[PET-OMat-S (machine-learned potential)] BiSbSe₂Te, two-dimensional crystal, +2% biaxial strain in its plane: lowest zone-center optical phonon frequency (negative if imaginary) = 41.58 cm^-1
[GGA-PBE] nickel bromide, two-dimensional crystal, -2% uniaxial strain in its plane, at right angles to a shortest lattice vector: magnetic moment = 0.67 Bohr magnetons per atom